First-principles data

orthorhombic Sn3Pd5Ca [Cmcm, #63]
functional: r2SCAN meta-GGA
states at the Fermi level: 0.40 per eV per atom

orthorhombic VO(SO4)·5H2O [Pmn21, #31]
functional: r2SCAN+U+rVV10
formation energy: -1.36 eV per atom

monoclinic C24H12Cl4FeO10S8 [C2/m, #12]
functional: r2SCAN+rVV10
formation energy: -0.27 eV per atom

orthorhombic LiYbC2N4 [Pbcn, #60]
functional: r2SCAN meta-GGA
electrons per atom (filled shells, N 2p): 4.0
band centre from the valence band top (filled shells, N 2p): -3.52 eV